Calculated properties

Crystal  Method  Distance to the nearest Cu atom (at the easiest hop's saddle) [Å]  Height above the clean surface's outermost atom (at the easiest hop's saddle) [Å]  Bader charge (at the easiest hop's saddle) [e]  Magnitude of its Hirshfeld spin moment (at the easiest hop's saddle) [μB]
Ru/Cu(100) (single adatom, 3% biaxial compression)  r²SCAN+rVV10  2.36  1.86  0.08  2.63